## uncovered (0001) face of ruthenium, reacted SiH2 (split into SiH (on Ru) and H (on Ru)), θ = 0.99 nm⁻²
r2SCAN on r2SCAN+rVV10 geometries results
remark: other products may be lower
adsorbate-modified work function: 4.97 eV

## H-atom loss on electron ionization of gaseous AlH3(CO) (products: AlH2(CO)⁺ + H + 2 e⁻)
B2GP-PLYP-D3(BJ)//ωB97X-D3(BJ) results
remark: not checked against measurements
thermochemical threshold Eth(0 K): 9.98 eV